{"compound": "a-InGaZnO₄ (low density, 5.24 g/cc)", "system": "O atom (bonded to 3 In and 1 Zn; 3.22 Å from the defect) at an O vacancy holding one H (charge +1; as H on metal; the missing O was bonded to 2 In and 1 Ga; nearest metals Ga at 1.8 Å, In at 2.3 Å, In at 2.4 Å, Ga at 3.3 Å and In at 3.4 Å)", "method": "HSE06 on r²SCAN geometries", "remark": "such values missed their lab check; a learned potential made the glass; the sign means little, as η is near 1", "electric quadrupole coupling constant C_Q of the O-17 nucleus [MHz]": 2.76}
{"compound": "amorphous indium gallium oxide with an atomic In:Ga ratio of 1:1", "system": "O atom (bonded to 1 In and 2 Ga; 3.36 Å from the defect) at interstitial H (charge +1; as a hydroxyl; nearest metals In at 2.6 Å, In at 2.7 Å, Ga at 2.8 Å, In at 2.8 Å and Ga at 2.9 Å)", "method": "LAK on r²SCAN geometries", "remark": "such values missed their lab check; a learned potential made the glass", "electric quadrupole coupling constant C_Q of the O-17 nucleus [MHz]": 5.51}
{"compound": "amorphous-phase Ga₂O₃", "system": "O atom (bonded to 3 Ga; 3.26 Å from the defect) at an O vacancy (charge +2; the missing O was bonded to 3 Ga; nearest metals Ga at 2.4 Å, Ga at 2.4 Å, Ga at 3.0 Å, Ga at 3.2 Å and Ga at 3.5 Å)", "method": "r2SCAN", "remark": "such values missed their lab check; a learned potential made the glass; includes a lasting rearrangement of the glass", "electric quadrupole coupling constant C_Q of the O-17 nucleus [MHz]": 4.25, "asymmetry ηQ of the quadrupole coupling tensor": 0.73}
{"compound": "amorphous indium gallium oxide with an atomic In:Ga ratio of 1:2", "system": "O atom (neighbours Ga at 2.02 Å (which has 5 O), In at 2.07 Å (5 O), In at 2.11 Å (5 O), Ga at 2.20 Å (5 O); 2.73 Å from the defect) at an O vacancy (charge 0; the missing O was bonded to 2 In and 2 Ga; nearest metals Ga at 1.5 Å, In at 1.9 Å, In at 2.3 Å, Ga at 2.5 Å and Ga at 3.4 Å)", "method": "HSE06 on r²SCAN geometries", "remark": "such values missed their lab check; a learned potential made the glass", "electric quadrupole coupling constant C_Q of the O-17 nucleus [MHz]": 2.83, "asymmetry ηQ of the quadrupole coupling tensor": 0.50}